LaBi2Te4I in P3m1 by HSE06 hybrid DFT => theoretical minimum direct band gap 1.40 eV
monoclinic BaMnNd2S4Se in No. 12 by HSE06 hybrid DFT (remark: 4f levels left out) => theoretical minimum direct band gap 1.98 eV
monoclinic sodium indium tin germanide (NaInSn3Ge2) in No. 5 by HSE06 hybrid DFT => theoretical minimum direct band gap 0.83 eV
MgO in F-43m by HSE06 hybrid DFT => theoretical minimum direct band gap 5.27 eV; vs lab value: MgO (Fm-3m): band gap = 7.7 eV (direct, optical)